Calculated properties

We ran vdW-DF3-opt1 on WMo3Se6Te2 (Cm) and found that its calculated largest eigenvalue gap in the neighborhood of the Fermi level is 0.766 eV and its calculated energy of the lowest unoccupied state relative to the highest occupied state is 0.766 eV.